DFT results

[PBEsol] Co2PtAl4 in Cm, no. 8: density of states within about 0.2 eV of the Fermi level = 0.547 states/eV per atom, spin polarisation near the Fermi level = -15.87 %, largest spin moment on one atom = 0.440 μB